low-cristobalite SiO2(101) with 4.9 single silanol groups per square nanometre, reaction O-SnMe(NMe2)2* + O3 → O-Sn(NMe2)2(OOOMe)* (oxidant's insertion; following O-H* + SnMe(NMe2)3 → O-SnMe(NMe2)2* + HNMe2; the grafted Sn is bonded to one O of the surface), surface supercell of 1.63 nm²
functional: transition-state theory on rev-vdW-DF2//r2SCAN+rVV10
remark: not checked against measurements; a spin crossing wasn't calculated; a structure isn't fully relaxed; its electronic state is in doubt; one determinant describes ozone poorly
log10 of the rate of crossing the barrier in s⁻¹ (from the gas at 1 Torr, per free site, 100 °C): 0.2
log10 of the rate of crossing the barrier in s⁻¹ (from the gas at 1 Torr, per free site, 200 °C): 0.5
log10 of the rate of crossing the barrier in s⁻¹ (from the gas at 1 Torr, per free site, 300 °C): 0.7
log10 of the rate of crossing the barrier in s⁻¹ (from the gas at 1 Torr, per free site, 400 °C): 0.9